First-principles data

Cs₂U₃HfO₁₂ (space group R3̄m) | r²SCAN shifted to the HSE06 gap + SOC | direct-transition absorption onset at α = 1 × 10⁴ cm⁻¹: 3.55 eV | calculated optical absorption onset relative to Eg: 0.28 eV | direct-transition absorption onset at α = 10 × 10⁴ cm⁻¹: 4.33 eV | α_direct at λ = 589 nm: 0.00 per μm | limiting efficiency of a 0.5-micrometre-thick solar cell based on the direct absorption spectrum: 1.1 %